Crystal & Theory & DMFT magnetic-ion character of the band-edge states (lesser of the two edge values, 0 if there is no gap or a broad band defines it) [%] \\
\hline
Heusler Ni$_2$MnIn & PBEsol+DMFT at 600 K with a fixed double counting & 0.00 \\